First-principles data

When orthorhombic La4310 (Cmce) is calculated with vdW-DF2, the net spin moment is 0.09 μB/atom.
When marcasite iron ditelluride is calculated with revPBE+D3, the net spin moment is 0.00 μB/atom.